First-principles data

hydrogen-terminated Si(001) 2×1 surface, band of the bend of SiH bonded to Ge and two Si (2 modes per cell) at the reacting site after the step H* + H* → H2(g) (with one atom from each of two neighbouring top atoms that aren't dimerised (SiH-H and GeH-H); each site atom also has an outer H), slab model with a cell area of 2.4 nm²
functional: PBEsol
remark: not checked against measurements; the product may have lower forms
infrared intensity (per cell, field normal to the surface): 0.1 km/mol